At the DFT-HSE06 level, Al2Ba2Ga2SSe7 (Cm, #8) shows a calculated electronic band gap of 2.97 eV.

According to DFT-PBEsol, a (100)-oriented slab of CeCu2Si2 (thickness ≈ 8 Å, Y substituted for the outermost Ce) has a calculated electronic band gap of 0.00 eV.